* C28H24N2O4S4 (space group P-1, triclinic): HSE06+D3 calculated smallest direct gap 2.052 eV
* C28H16N2 (space group C2/c, monoclinic), +1.2% shear, axes [010] and [001]: mTASK calculated smallest direct gap 1.968 eV
* C22H12S4 (space group P-1, triclinic): LDA calculated smallest direct gap 1.623 eV
* Li3VS3Te (space group R3m, rhombohedral): HSE06 calculated smallest direct gap 2.856 eV, directional harmonic mean hole mass ⟨1/mh*⟩⁻¹ 1.562 m_0
* Ba2ZrSTe2Se (space group Immm, orthorhombic): MS-PBEl calculated smallest direct gap 0.295 eV
* GaAl2S3 (space group C2/m, monoclinic): HSE06+D3 calculated smallest direct gap 2.986 eV
* InSH (space group Pm, monoclinic): DD-PBE0 calculated smallest direct gap 3.021 eV
* PdGeS2Se (space group C2/m, monoclinic), ε_biax = +1.5% in the (010) plane, all other strains zero: HLE17 calculated smallest direct gap 1.739 eV
* anti-ReO3 copper(I) nitride: GAM calculated smallest direct gap 1.351 eV; vs expt.: Cu3N (Pm-3m): smallest direct gap = 1.77 eV (direct Tauc gap, N-rich film sputtered in N2+Ar at 3.5 Pa, surface oxidised, transmission)
* Mg2ZnBN3 (space group P63/mmc), -2.25% biaxial strain in the (0001) plane, other dimensions held: DD-PBE0 calculated smallest direct gap 2.557 eV
* SrCdS2O8 (space group R-3, rhombohedral), constrained to the SrMgS2O8 lattice: HSE06 calculated smallest direct gap 7.116 eV
* Mg2Zn2TeS3 (space group Cm, monoclinic): HSE06 calculated smallest direct gap 2.513 eV
* SiI3At (space group Pmn21): DSH calculated smallest direct gap 4.495 eV
* H3Se2 (space group P1, triclinic), external pressure of 1 GPa: r²SCAN calculated smallest direct gap 3.130 eV
* CsRb2TcO4 (space group I-4, tetragonal): LDA (remark: doubtful: it relaxed to a cell whose proportions differ from the given one's by over 8%) calculated smallest direct gap 1.324 eV
* SrMoS4 (space group I4_1/amd, tetragonal), ε_biax = +4.5% in the (001) plane, all other strains zero: HSE06 calculated smallest direct gap 2.103 eV, directional harmonic mean hole mass ⟨1/mh*⟩⁻¹ 2.049 m_0, strain energy per atom 12.65 meV/atom, average in-plane stress (tensile positive) 1.390 GPa